CeCs<sub>2</sub>PmS<sub>4</sub> in P2/m, no. 10 was studied in r2SCAN+rVV10 shifted to the HSE06 gap, where its refractive index at long wavelengths equals 2.02, its electronic permittivity equals 4.07, its refractive index at 589 nm equals 2.07, its birefringence at long wavelengths equals 0.065, its birefringence at 589 nm equals 0.076 and its onset of direct absorption at 1 per μm equals 3.05 eV.

ordered YSBr<sub>0.5</sub>Cl<sub>0.5</sub> in Pmm2, no. 25 was studied in r2SCAN+rVV10 shifted to the HSE06 gap, where its refractive index at long wavelengths equals 2.09, its electronic permittivity equals 4.37, its refractive index at 589 nm equals 2.17, its birefringence at long wavelengths equals 0.131, its birefringence at 589 nm equals 0.168 and its Abbe number equals 19.

CrCmPoO6 in P-31c was studied in r2SCAN shifted to the HSE06 gap, where its refractive index at long wavelengths equals 2.56, its electronic permittivity equals 6.57, its refractive index at 589 nm equals 3.85, its birefringence at long wavelengths equals 0.494, its birefringence at 589 nm equals 2.193 and its onset of direct absorption at 1 per μm equals 1.73 eV.

Within r2SCAN shifted to the HSE06 gap, ordered K<sub>1.5</sub>Li<sub>0.5</sub>PuO<sub>3</sub> in C2/m, no. 12 is found to have a refractive index at long wavelengths of 1.91, an electronic permittivity of 3.65, a refractive index at 589 nm of 1.98, a birefringence at long wavelengths of 0.210, a birefringence at 589 nm of 0.292 and a Abbe number of 12.

Al<sub>2</sub>O<sub>8</sub>RaSi<sub>2</sub> in P-3, no. 147 was studied in r2SCAN shifted to the HSE06 gap, where its refractive index at long wavelengths equals 1.56, its electronic permittivity equals 2.45, its refractive index at 589 nm equals 1.58, its birefringence at long wavelengths equals 0.006, its birefringence at 589 nm equals 0.007 and its Abbe number equals 74.

Within r2SCAN shifted to the HSE06 gap, tetragonal CaO<sub>6</sub>Sr<sub>2</sub>W is found to have a refractive index at long wavelengths of 2.01, an electronic permittivity of 4.04, a refractive index at 589 nm of 2.06, a birefringence at long wavelengths of 0.008, a birefringence at 589 nm of 0.007 and a Abbe number of 27.

C<sub>12</sub>H<sub>18</sub>BrNO<sub>3</sub> in P2<sub>1</sub>, no. 4 was studied in r2SCAN+rVV10 shifted to the HSE06 gap, where its refractive index at long wavelengths equals 1.67, its electronic permittivity equals 2.79, its refractive index at 589 nm equals 1.70, its birefringence at long wavelengths equals 0.100, its birefringence at 589 nm equals 0.117 and its Abbe number equals 30.

AlTe in C2/m, no. 12 was studied in r2SCAN+rVV10 shifted to the HSE06 gap, where its refractive index at long wavelengths equals 2.73, its electronic permittivity equals 7.44, its refractive index at 589 nm equals 3.02, its birefringence at long wavelengths equals 0.115, its birefringence at 589 nm equals 0.148 and its onset of direct absorption at 1 per μm equals 2.50 eV.

As<sub>2</sub>P in C2/m, no. 12 was studied in r2SCAN+rVV10 shifted to the HSE06 gap, where its refractive index at long wavelengths equals 3.20, its electronic permittivity equals 10.2, its refractive index at 589 nm equals 3.85, its birefringence at long wavelengths equals 0.325, its birefringence at 589 nm equals 0.557 and its onset of direct absorption at 1 per μm equals 1.86 eV.

FeLiO<sub>6</sub>Sm<sub>2</sub> in R-3, no. 148 was studied in r2SCAN+U shifted to the HSE06 gap, where its refractive index at long wavelengths equals 2.50, its electronic permittivity equals 6.23, its refractive index at 589 nm equals 2.74, its birefringence at long wavelengths equals 0.027, its birefringence at 589 nm equals 0.018 and its onset of direct absorption at 1 per μm equals 2.80 eV.

Within r2SCAN+U shifted to the HSE06 gap, As<sub>2</sub>FeMgO<sub>7</sub> in P2<sub>1</sub>/c, no. 14 is found to have a refractive index at long wavelengths of 1.78, an electronic permittivity of 3.17, a refractive index at 589 nm of 1.81, a birefringence at long wavelengths of 0.048, a birefringence at 589 nm of 0.050 and an onset of direct absorption at 1 per μm of 4.50 eV.

Within r2SCAN shifted to the HSE06 gap, AsBrCeO<sub>4</sub> in C2/m, no. 12 is found to have a refractive index at long wavelengths of 2.30, an electronic permittivity of 5.27, a refractive index at 589 nm of 2.42, a birefringence at long wavelengths of 0.454, a birefringence at 589 nm of 0.475 and an onset of direct absorption at 1 per μm of 1.63 eV.